| compound | symmetry | system | method | remark | effective formation energy at low temperature (stoichiometric crystal) [eV] |
|---|---|---|---|---|---|
| CaSi₂ | R3̄m, no. 166 | Caᵢ defect | RPBE + dilute-defect thermodynamics | not checked against measurements | 3.83 |
| RhSi | Pnma, no. 62 | V_Si defect | PBEsol + dilute-defect thermodynamics | not checked against measurements | 2.21 |
| Cu₃Al | Pmmn, no. 59 | Cuᵢ defect, in the setting with a < b | RPBE + dilute-defect thermodynamics | not checked against measurements; a host atom left its site as it relaxed | 3.00 |
| Al₈Mo₃ | C2/m, no. 12 | V_Mo defect, Wyckoff position 2a of Mo, monoclinic cell with β = 101° | PBEsol + dilute-defect thermodynamics | not checked against measurements | 1.63 |
| Al₂Lu | Fd3̄m, no. 227 | Lu_Al defect | r²SCAN + dilute-defect thermodynamics | not checked against measurements | 1.76 |
| Ni3Si | Pm-3m | Si on Ni's site | r²SCAN + dilute-defect thermodynamics | not checked against measurements | 1.05 |
| OsAl | Pm3̄m, no. 221 | Os_Al defect | RPBE + dilute-defect thermodynamics | not checked against measurements; it's magnetic in only some functionals | 0.98 |
| Al₅W | P6₃22, no. 182 | Al_W defect | PBEsol + dilute-defect thermodynamics | not checked against measurements | 1.47 |
| Mo₅Si₃ | I4/mcm, no. 140 | Moᵢ defect, one host Si atom pushed out of its lattice position | PBEsol + dilute-defect thermodynamics | not checked against measurements | 5.68 |
| Ni₂Al₃ | P3̄m1, no. 164 | Al_Ni defect | PBEsol + dilute-defect thermodynamics | not checked against measurements | 0.57 |
| Ni₂Si | Pnma, no. 62 | V_Ni defect, 4c Ni position, closest atom Si at 2.32 Å | r²SCAN + dilute-defect thermodynamics | not checked against measurements | 0.90 |
| PdSi | Pnma, no. 62 | V_Pd defect | RPBE + dilute-defect thermodynamics | not checked against measurements | 0.75 |
| NbSi₂ | P6₂22, no. 180 | Nb_Si defect | r²SCAN + dilute-defect thermodynamics | not checked against measurements | 3.49 |
| TiSi₂ | Cmcm, no. 63 | V_Ti defect | RPBE + dilute-defect thermodynamics | not checked against measurements | 0.79 |
| RuAl | Pm3̄m, no. 221 | Al_Ru defect | r²SCAN + dilute-defect thermodynamics | not checked against measurements | 0.95 |
| CuAl | C2/m, no. 12 | Cu_Al defect, the 4i Al position whose shortest interatomic distance is 2.43 Å, to Cu, lattice parameter β = 125° | r²SCAN + dilute-defect thermodynamics | not checked against measurements | 0.79 |